DFT results

| crystal | symmetry | case | functional | remark | result | observed |
|---|---|---|---|---|---|---|
| PS2 | #12 | - | HSE06+D3(BJ) | - | calculated band gap E_g 1.40 eV | - |
| LuH2Br | R-3m | - | MACE-MPA-0+D3(BJ) (machine-learned potential) | - | elastic stiffness coefficient c44 11.80 GPa; isotropic Poisson ratio (VRH) 0.221 | - |
| Ru2TbB2 | #139 | under uniaxial strain of -1.5% in the [110] direction, other dimensions fixed | HSEsol | - | calculated band gap E_g 0.00 eV | - |
| Hf3MgN4 | #221 | - | DFT (PBEsol) | - | incompressibility 259 GPa | - |
| Rh5W2Mo | #38 | - | DFT-LDA | doubtful: it includes the strain energy of another functional's geometry | formation enthalpy -0.24 eV atom⁻¹ | - |
| Ta3ZrSi3GeTe4 | #8 | - | r2SCAN+D3(BJ) | - | average volume per atom 21.4 Å^3/atom | - |
| Al2CO | #166 | (11-20) in-plane biaxial strain of +3% | HSE06 hybrid DFT | - | unit cell dimension c 30.09 Å; calculated density 3.302 g/cm3; avg. NN distance r_NN 1.977 Å; minimum distance from C to its nearest neighbors 1.942 Å; longest C bond length in the first coordination shell 2.309 Å; out-of-plane strain ε_⊥ for the (11-20) orientation -1.466 % | unstrained Al2CO (wurtzite, P63mc): density = 3.09 g/cm³ (X-ray density) |
| Ca3Sr2Ba | #123 | - | PET-MAD-S 1.6 (machine-learned potential) | - | average volume per atom 50.5 Å^3/atom | - |
| Rh3V2 | #71 | - | r2SCAN meta-GGA | - | lowest ω_opt(Γ) (< 0 if imaginary) 92.93 cm^-1 | - |
| SnPdSeS2 | #12 | - | r2SCAN+rVV10 | - | Se–neighbour distance averaged over the 2 closest atoms 2.454 Å; S–neighbour distance averaged over the 2 closest atoms 2.383 Å | - |
| Hf3CO2 | Immm | +2% biaxial strain in the (001) plane, other dimensions held | CHGNet 0.3.0 (machine-learned potential) | without LO-TO splitting | top zone-centre optical mode 593 cm^-1 | - |
| ordered Ge0.2Si0.8C | #82 | with the lattice vectors of SnSi4C5 | r2SCAN meta-GGA | - | avg. NN distance r_NN 1.930 Å; average of the 4 shortest interatomic distances from the Ge site 2.015 Å | - |